DFT results

According to r²SCAN-D4/SMD//B3LYP-D4, aqueous-phase rupture of the Si–O linkage by the HF₂⁻ ion in a silylated oxide or low-permittivity film modeled as the cluster Si(CH₃)₃-OSi(OH)₃ (3 additional explicit H₂O, etchant at 1 mol L⁻¹, associative reaction path) (remark: this method missed its lab check) has a largest free energy barrier at 25 °C measured from the reactants or any preceding minimum of 79.8 kJ mol⁻¹ and a lg(k/s⁻¹) per bond from Eyring theory at 25 °C and c(etchant) = 1 mol/L of -1.2.
At the PBE0-D3(BJ)/SMD//B3LYP-D4 level, the aqueous cleavage of the Si-B bond of Si(OH)3-BH3⁻ (a cluster model of boron-doped silicon) by HF (3 further explicit waters, etchant at 1 mol/L, direct path with no adduct) (remark: this method missed its lab check) shows a largest free energy barrier at 25 °C measured from the reactants or any preceding minimum of 68.6 kJ mol⁻¹ and a lg(k/s⁻¹) per bond from Eyring theory at 25 °C and c(etchant) = 1 mol/L of 0.8.
According to ωB97M-V/C-PCM//B3LYP-D4, the aqueous cleavage of the B-O bond of B(OH)2-OH by H2O2 (keeping its O-O bond) (3 additional explicit H₂O, etchant at 1 mol L⁻¹, associative reaction path) (remark: this method missed its lab check) has a largest free energy barrier at 25 °C measured from the reactants or any preceding minimum of 65.0 kJ mol⁻¹ and a lg(k/s⁻¹) per bond from Eyring theory at 25 °C and c(etchant) = 1 mol/L of 1.4.
At the PBE0-D3(BJ)/SMD//B3LYP-D4 level, the aqueous cleavage of the Si-O bond of Si(NH2)(OH)2-OSiH3 (a cluster model of silicon oxynitride) by HF2⁻ (3 further explicit waters, etchant at 1 mol/L, a second alternative to the lowest path found, associative path) (remark: this method missed its lab check) shows a largest free energy barrier at 25 °C measured from the reactants or any preceding minimum of 73.5 kJ mol⁻¹.
At the PBE0-D3(BJ)/SMD//B3LYP-D4 level, the aqueous cleavage of the Si-N bond of Si(OH)2-NH in the ring Si(OH)2NH(SiH2NH) (a cluster model of silicon nitride) by OH⁻ (3 further explicit waters, etchant at 1 mol/L, associative path) (remark: this method missed its lab check; ωB97M-V's Si-N barriers are far below those from measured etch rates) shows a largest free energy barrier at 25 °C measured from the reactants or any preceding minimum of 46.8 kJ mol⁻¹ and a lg(k/s⁻¹) per bond from Eyring theory at 25 °C and c(etchant) = 1 mol/L of 4.6.
According to LC-ωPBE-D3(BJ)/SMD//B3LYP-D4, the aqueous cleavage of the In-N bond of In(OH)F(H2O)-NHIn(OH)2(H2O) (a cluster model of InN) by HF with H3O⁺ (3 further explicit waters, etchant at 1 mol/L, its parts already together, a path on which the metal first binds the new group) (remark: this method missed its lab check; the metal has fewer neighbors than in many solids, so may react far more easily than its film; the metal may hold too few waters; ωB97M-V's barriers on metals are below measured ones; forms with a further bridge, which can be much lower, were left out) has a largest free energy barrier at 25 °C measured from the reactants or any preceding minimum of 82.9 kJ mol⁻¹ and a log10 of the pseudo-first-order Eyring rate constant per bond in s⁻¹ at 25 °C and 1 mol/L preassociated etchant of -1.7.
According to LC-ωPBE-D3(BJ)/SMD//B3LYP-D4, W-O cleavage by aqueous acetic acid in a WO₂(OH)-OWO₂OH cluster representing WO₃ (3 additional explicit water molecules, 1 M etchant, pathway in which the metal first binds the incoming group) (remark: this method missed its lab check; rough, as its top isn't a saddle; the metal has fewer neighbors than in many solids, so may react far more easily than its film; the metal may hold too few waters; ωB97M-V's barriers on metals are below measured ones; forms with a further bridge, which can be much lower, were left out) has a largest free energy barrier at 25 °C measured from the reactants or any preceding minimum of 52.7 kJ mol⁻¹ and a lg(k/s⁻¹) per bond from Eyring theory at 25 °C and c(etchant) = 1 mol/L of 3.6.
According to ωB97M-V/SMD//B3LYP-D4, the aqueous cleavage of the Y-O bond of Y(OH)F(H2O)-OY(OH)2(H2O) (a cluster model of Y2O3) by F⁻ (3 further explicit waters, etchant at 1 mol/L, a path on which the metal first binds the new group) (remark: this method missed its lab check; the metal has fewer neighbors than in many solids, so may react far more easily than its film; the metal may hold too few waters; ωB97M-V's barriers on metals are below measured ones; forms with a further bridge, which can be much lower, were left out) has a largest free energy barrier at 25 °C measured from the reactants or any preceding minimum of 45.3 kJ mol⁻¹ and a lg(k/s⁻¹) per bond from Eyring theory at 25 °C and c(etchant) = 1 mol/L of 4.8.
At the r²SCAN-D4/SMD//B3LYP-D4 level, the aqueous cleavage of the Si-C bond of Si(OH)F2-CH2SiH3 (a cluster model of SiC or SiCO) by water (3 further explicit waters, in pure water, an alternative to the lowest path found, associative path) (remark: this method missed its lab check) shows a largest free energy barrier at 25 °C measured from the reactants or any preceding minimum of 144.5 kJ mol⁻¹.
At the r²SCAN-D4/SMD//B3LYP-D4 level, the aqueous cleavage of the Sn-O bond of Sn(OH)3-OZn(OH)(H2O)2 (a cluster model of an oxide of In, Ga, Zn or Sn, such as IGZO or ITO) by HF2⁻ (3 further explicit waters, etchant at 1 mol/L, a path on which the metal first binds the new group) (remark: this method missed its lab check; the metal has fewer neighbors than in many solids, so may react far more easily than its film; the metal may hold too few waters; ωB97M-V's barriers on metals are below measured ones; forms with a further bridge, which can be much lower, were left out) shows a Gibbs free energy barrier at 25 °C (largest rise from the reactants or any preceding minimum, including off-path minima) of 65.0 kJ mol⁻¹ and a lg(k/s⁻¹) per bond from Eyring theory at 25 °C and c(etchant) = 1 mol/L of 1.4.
At the LC-ωPBE-D3(BJ)/SMD//B3LYP-D4 level, the aqueous cleavage of the Si-O bond of Si(C(CH3)3)(OH)2-OSiH3 (a cluster model of a low-k film or a silane's monolayer) by OH⁻ (3 further explicit waters, etchant at 1 mol/L, associative path) (remark: this method missed its lab check) shows a largest free energy barrier at 25 °C measured from the reactants or any preceding minimum of 79.6 kJ mol⁻¹ and a lg(k/s⁻¹) per bond from Eyring theory at 25 °C and c(etchant) = 1 mol/L of -1.1.
According to r²SCAN-D4/SMD//B3LYP-D4, the aqueous cleavage of the Si-Si bond of Si(OH)-Si across the dimer of a nine-atom cage cut from Si(100) and capped with H (a cluster model of silicon) by water (3 further explicit waters, in pure water, direct path with no adduct) (remark: this method missed its lab check; a lower path may exist) has a largest free energy barrier at 25 °C measured from the reactants or any preceding minimum of 66.6 kJ mol⁻¹ and a log10 of the Eyring rate constant per bond (s⁻¹) in pure water at 25 °C of 1.1.
According to ωB97M-V/SMD//B3LYP-D4, the aqueous cleavage of the Si-Cl bond of Si(OSiH3)2(OH)-Cl (a cluster model of SiO2 with leftover Cl) by HF (3 additional explicit waters, etchant concentration 1 mol/L, direct mechanism with no adduct formation, alternative to the lowest-energy path located) (remark: this method missed its lab check) has a largest free energy barrier at 25 °C measured from the reactants or any preceding minimum of 48.9 kJ mol⁻¹.
According to r²SCAN-D4/SMD//B3LYP-D4, the F⁻-mediated aqueous-phase reaction of H2O with the silicon cluster model Si(SiH₃)F₂-SiH₃ that breaks the Si–Si bond (3 additional explicit H₂O, etchant at 1 mol L⁻¹, associative reaction path) (remark: this method missed its lab check) has a Gibbs free energy barrier at 25 °C (largest rise from the reactants or any preceding minimum, including off-path minima) of 62.7 kJ mol⁻¹ and a lg(k/s⁻¹) per bond from Eyring theory at 25 °C and c(etchant) = 1 mol/L of 1.8.
At the r²SCAN-D4/SMD//B3LYP-D4 level, the cleavage of the Si–N bond of the silicon nitride cluster model Si(NH₂)F₂-NHSiH₃ by HF in aqueous solution (3 additional explicit H₂O, etchant at 1 mol L⁻¹, associative reaction path) (remark: this method missed its lab check; ωB97M-V's Si-N barriers are far below those from measured etch rates) shows a largest free energy barrier at 25 °C measured from the reactants or any preceding minimum of 31.0 kJ mol⁻¹ and a lg(k/s⁻¹) per bond from Eyring theory at 25 °C and c(etchant) = 1 mol/L of 7.4.
According to DLPNO-CCSD(T)/CBS//B3LYP-D4 plus ωB97M-V/SMD solvation, cleavage of the Si–O bond in Si(CH₃)₃-OH, a molecular model of low-k organosilicate glass, by aqueous HF (with 3 extra water molecules treated explicitly, 1 mol L⁻¹ etchant, direct pathway involving no adduct) (remark: this method missed its lab check) has a largest free energy barrier at 25 °C measured from the reactants or any preceding minimum of 107.6 kJ mol⁻¹ and a lg(k/s⁻¹) per bond from Eyring theory at 25 °C and c(etchant) = 1 mol/L of -6.1.
At the ωB97M-V/C-PCM//B3LYP-D4 level, the aqueous cleavage of the Si-N bond of Si(NH2)2F-NHSiH3 (a cluster model of silicon nitride) by F⁻ (3 further explicit waters, etchant at 1 mol/L, associative path) (remark: this method missed its lab check; ωB97M-V's Si-N barriers are far below those from measured etch rates) shows a largest free energy barrier at 25 °C measured from the reactants or any preceding minimum of 71.0 kJ mol⁻¹ and a lg(k/s⁻¹) per bond from Eyring theory at 25 °C and c(etchant) = 1 mol/L of 0.3.
According to ωB97M-V/SMD//B3LYP-D4, the aqueous cleavage of the Si-H bond of Si(GeH3)2F-H (a cluster model of SiGe) by OH⁻ (3 further explicit waters, etchant at 1 mol/L, associative path) (remark: this method missed its lab check) has a largest free energy barrier at 25 °C measured from the reactants or any preceding minimum of 62.9 kJ mol⁻¹ and a lg(k/s⁻¹) per bond from Eyring theory at 25 °C and c(etchant) = 1 mol/L of 1.8.
According to ωB97M-V/SMD//B3LYP-D4, the aqueous cleavage of the Si-Si bond of SiF-Si across the dimer of a nine-atom cage cut from Si(100) and capped with H (a cluster model of silicon) by HF (3 further explicit waters, etchant at 1 mol/L, associative path) (remark: this method missed its lab check) has a largest free energy barrier at 25 °C measured from the reactants or any preceding minimum of 66.5 kJ mol⁻¹, a lg(k/s⁻¹) per bond from Eyring theory at 25 °C and c(etchant) = 1 mol/L of 1.2 and a log10 of the dilute-limit bimolecular TST rate constant per bond in M⁻¹ s⁻¹ at 25 °C of 1.2.
According to r²SCAN-D4/SMD//B3LYP-D4, the aqueous cleavage of the Si-O bond of Si(OH)3-OSO2OH (a cluster model of SiO2 in sulfuric acid) by OH⁻ (3 additional explicit H₂O, etchant at 1 mol L⁻¹, associative reaction path) (remark: this method missed its lab check) has a largest free energy barrier at 25 °C measured from the reactants or any preceding minimum of 40.5 kJ mol⁻¹ and a lg(k/s⁻¹) per bond from Eyring theory at 25 °C and c(etchant) = 1 mol/L of 5.7.
At the ωB97M-V/SMD//B3LYP-D4 level, Si-N bond breaking by HF + H₃O⁺ (aqueous, SiO_xN_y cluster model Si(NHSiH₃)(OSiH₃)(OH)-NHSiH₃) (associative route in 1 M pre-associated etchant with 3 extra explicit solvent waters, an alternative to the lowest-lying route located) (remark: this method missed its lab check; rough, as a constrained structure stands in for a saddle; ωB97M-V's Si-N barriers are far below those from measured etch rates) shows a largest free energy barrier at 25 °C measured from the reactants or any preceding minimum of 28.8 kJ mol⁻¹.
According to LC-ωPBE-D3(BJ)/SMD//B3LYP-D4, the aqueous cleavage of the Si-O bond of SiF3-OPO(OH)2 (a cluster model of phosphosilicate glass) by F⁻ (3 additional explicit H₂O, etchant at 1 mol L⁻¹, associative reaction path) (remark: this method missed its lab check) has a Gibbs free energy barrier at 25 °C (largest rise from the reactants or any preceding minimum, including off-path minima) of 36.8 kJ mol⁻¹ and a lg(k/s⁻¹) per bond from Eyring theory at 25 °C and c(etchant) = 1 mol/L of 6.3.
At the ωB97M-V/SMD//B3LYP-D4 level, aqueous-phase scission of the germanium–oxygen bond in GeCl(OH)₂-OGeH₃ (a molecular model for GeO₂) by the F⁻ ion (3 additional explicit H₂O, etchant at 1 mol L⁻¹, associative reaction path) (remark: this method missed its lab check) shows a largest free energy barrier at 25 °C measured from the reactants or any preceding minimum of 62.5 kJ mol⁻¹, a lg(k/s⁻¹) per bond from Eyring theory at 25 °C and c(etchant) = 1 mol/L of 1.8 and a log10 of the dilute-limit bimolecular TST rate constant per bond in M⁻¹ s⁻¹ at 25 °C of 3.6.
At the r²SCAN-D4/SMD//B3LYP-D4 level, Ge–O bond cleavage in Ge(OH)₃-OSiH₃ (a cluster model of SiGe oxide) by aqueous HF₂⁻ (with 3 extra explicit water molecules and 1 M etchant, via an associative route other than the lowest route identified) (remark: this method missed its lab check; the vibrations don't confirm a saddle) shows a largest free energy barrier at 25 °C measured from the reactants or any preceding minimum of 31.5 kJ mol⁻¹.
At the PBE0-D3(BJ)/SMD//B3LYP-D4 level, aqueous-phase scission of the germanium–silicon bond in Ge(OH)₃-SiH₃ (a molecular model for SiGe) by the F⁻ ion (3 additional explicit H₂O, etchant at 1 mol L⁻¹, associative reaction path) (remark: this method missed its lab check; ωB97M-V's barriers for Ge and SiGe are far above those from measured etch rates) shows a largest free energy barrier at 25 °C measured from the reactants or any preceding minimum of 138.1 kJ mol⁻¹ and a lg(k/s⁻¹) per bond from Eyring theory at 25 °C and c(etchant) = 1 mol/L of -11.4.
According to ωB97M-V/SMD//B3LYP-D4, the rupture of the Si–O linkage of Si(OH)F₂-OH by HF acting together with H₃O⁺ in water (with 3 extra water molecules treated explicitly, 1 mol L⁻¹ preassembled etchant, via an associative pathway) (remark: this method missed its lab check) has a largest free energy barrier at 25 °C measured from the reactants or any preceding minimum of 45.8 kJ mol⁻¹ and a log10 of the pseudo-first-order Eyring rate constant per bond in s⁻¹ at 25 °C and 1 mol/L preassociated etchant of 4.8.
At the ωB97M-V/C-PCM//B3LYP-D4 level, NH₃-facilitated water attack on cluster-modeled SiGe (GeH₂(SiH₃)-SiH₃) with Ge-Si bond rupture in an aqueous medium (with 3 extra water molecules treated explicitly, 1 mol L⁻¹ etchant, direct pathway involving no adduct) (remark: this method missed its lab check; ωB97M-V's barriers for Ge and SiGe are far above those from measured etch rates) shows a largest free energy barrier at 25 °C measured from the reactants or any preceding minimum of 161.9 kJ mol⁻¹ and a lg(k/s⁻¹) per bond from Eyring theory at 25 °C and c(etchant) = 1 mol/L of -15.6.
According to ωB97M-V/SMD//B3LYP-D4, the aqueous cleavage of the Si-O bond of Si(OH)2(O⁻)-OSiH3 (a cluster model of SiO2 in an alkali) by OH⁻ (3 further explicit waters, etchant at 1 mol/L, associative path) (remark: this method missed its lab check; continuum solvation is poor at so high a charge) has a largest free energy barrier at 25 °C measured from the reactants or any preceding minimum of 53.5 kJ mol⁻¹, a lg(k/s⁻¹) per bond from Eyring theory at 25 °C and c(etchant) = 1 mol/L of 3.4 and a log10 of the dilute-limit bimolecular TST rate constant per bond in M⁻¹ s⁻¹ at 25 °C of 3.4.
According to r²SCAN-D4/SMD//B3LYP-D4, the aqueous oxidation of the Si-H bond of Si(SiH3)(NH2)(OH)-H (a cluster model of silicon with nitrogen) by HO2⁻ (3 further explicit waters, etchant at 1 mol/L, an alternative to the lowest path found, multistep oxidation) (remark: this method missed its lab check; rough, as a constrained structure stands in for a saddle) has a largest free energy barrier at 25 °C measured from the reactants or any preceding minimum of 61.0 kJ mol⁻¹.
At the ωB97M-V/SMD//B3LYP-D4 level, the aqueous scission of the silicon–oxygen bond in Si(OSiH₃)(OH)₂-OH (a molecular model for SiO₂) by HF in the presence of H₃O⁺ (with 3 extra water molecules treated explicitly, 1 mol L⁻¹ preassembled etchant, via an associative pathway) (remark: this method missed its lab check) shows a largest free energy barrier at 25 °C measured from the reactants or any preceding minimum of 63.8 kJ mol⁻¹ and a log10 of the pseudo-first-order Eyring rate constant per bond in s⁻¹ at 25 °C and 1 mol/L preassociated etchant of 1.6.
According to LC-ωPBE-D3(BJ)/SMD//B3LYP-D4, the aqueous cleavage of the Ge-Ge bond of Ge(OH)2-Ge on an edge of a ten-atom cage cut from germanium and capped with H, as on a (100) face (a cluster model of germanium) by HF (3 additional explicit H₂O, etchant at 1 mol L⁻¹, associative reaction path) (remark: this method missed its lab check; ωB97M-V's barriers for Ge and SiGe are far above those from measured etch rates) has a largest free energy barrier at 25 °C measured from the reactants or any preceding minimum of 148.0 kJ mol⁻¹ and a lg(k/s⁻¹) per bond from Eyring theory at 25 °C and c(etchant) = 1 mol/L of -13.1.
At the ωB97M-V/C-PCM//B3LYP-D4 level, the cleavage of the Si–N bond of the silicon nitride cluster model SiF₃-NH₂ by HF in aqueous solution (3 additional explicit H₂O, etchant at 1 mol L⁻¹, associative reaction path) (remark: this method missed its lab check; ωB97M-V's Si-N barriers are far below those from measured etch rates) shows a largest free energy barrier at 25 °C measured from the reactants or any preceding minimum of 75.9 kJ mol⁻¹ and a lg(k/s⁻¹) per bond from Eyring theory at 25 °C and c(etchant) = 1 mol/L of -0.5.